formula, symmetry, case, functional, remark, result
orthorhombic NaLiCdTe2, Cmc2_1, H in an interstitial position, r2SCAN+rVV10, -, interstitial hydrogen binding energy -1.60 eV; change in cell volume induced by one extra hydrogen atom 7.9 Å^3; net cell magnetic moment change ΔM for one added H atom 1 Bohr magnetons
In2Ti2O7, Fd-3m, -, GGA-PBEsol, -, modulus of rigidity (G) 55 GPa; E 152 GPa
tetragonal MgZnBe2Te4, I-4, -, HSEsol, -, calculated minimum direct band gap 2.71 eV; mass per unit volume 4.96 g cm⁻³; ΔE vs. competing phases 31 meV per atom
orthorhombic CuMnO2, Cmcm, -, r2SCAN+U, -, net spin moment 0.00 μB per atom
monoclinic KLi2AgP2O7, P2_1, -, r2SCAN+rVV10, -, mean atomic volume 11.9 Å^3/atom
KYHfS4, Pmma, -, r²SCAN, -, formation enthalpy -1.96 eV per atom
kyawthuite (bismuth antimonate), C2/c, -, "G0W0 from r2SCAN, before the exciton", -, one-shot GW bandgap before subtracting the exciton binding energy 4.64 eV
α-NdIr2Si2, -, -, r²SCAN, -, bulk elastic modulus 171 GPa
tetragonal barium zinc oxide, I-42d, -, r²SCAN, -, modulus of rigidity (G) 23 GPa; E 65 GPa
monoclinic Sc5Se6S2, P2_1, (001) facet, r²SCAN, "on (001), O next to Sc, H to Se", "ΔE‡_diss(H2O*, r²SCAN) 0.78 eV; r2SCAN TS energy for H2O dissociation relative to the gas-phase molecule and clean surface -0.46 eV; adsorption energy ΔE_ads of H2O dissociated into neighboring fragments, calculated with r2SCAN -1.28 eV"
monoclinic TlScGeS4, P2_1, -, r²SCAN, -, bulk elastic modulus 28 GPa
cubic ordered Na0.875Li0.125, Fm-3m, (311) facet, r²SCAN, -, E_surf 0.27 J m-2
orthorhombic Na3Sr2NbO6, Fddd, -, r²SCAN, -, calculated minimum direct band gap 4.23 eV
rhombohedral CsYTe2, R-3m, -, HSE, -, calculated minimum direct band gap 2.78 eV; calculated Eg^SOC 1.71 eV
orthorhombic Pd3Cu2Au4Sn, Pmmm, (115) facet, r2SCAN+rVV10, -, work function φ 4.99 eV
monoclinic AgZnBeAlTe4, Pc, -, derived from a search for surface states (r2SCAN+rVV10), may differ on a face or cut of like energy, bulk bandgap retention at the surface with a semilocal functional 100 %